First-principles data

* YBr [R-3m, No. 166]: r2SCAN+rVV10 electron effective mass in the ab plane 3.3 m_e, electron effective mass along [001] 7.1 m_e
* Sr3CaTa2O9 [P21/c]: r²SCAN b-axis electron effective mass 0.91 m_e, effective electron mass at 3° to the ab-plane normal 1.1 m_e, electron mass 3° off the a-axis 1.4 m_e
* Cs5PS4Cl2 [Amm2, No. 38]: r2SCAN+rVV10 b-axis electron effective mass 0.78 m_e, electron effective mass along [001] 0.94 m_e, electron effective mass me* along the a direction 9.9 m_e
* Na3GeTe3 [P21/c]: r2SCAN+rVV10 b-axis electron effective mass 0.43 m_e, effective electron mass along a* 0.47 m_e, electron effective mass along [001] 1.5 m_e
* AlAs3S5Cl4 [P21/m, No. 11]: r2SCAN+rVV10 electron effective mass me* along the a direction 1.3 m_e, b-axis electron effective mass 7.6 m_e, out-of-plane (⊥ ab) electron effective mass m* 26 m_e
* TbPbRbCl6 [P-31c, No. 163]: r2SCAN+rVV10 electron effective mass in the ab plane 3.0 m_e, electron effective mass along [001] 3.1 m_e
* NpNaRb2F6 [P-1, No. 2]: r²SCAN electron effective mass m* along a direction tilted 9° from the reciprocal axis b* 0.50 m_e, electron mass 7° off the a-axis 0.51 m_e, electron effective mass at 7° from the c axis 0.54 m_e
* FrCmSe2 [R-3m, No. 166]: r2SCAN+rVV10 electron effective mass in the ab plane 0.48 m_e, electron effective mass along [001] 0.62 m_e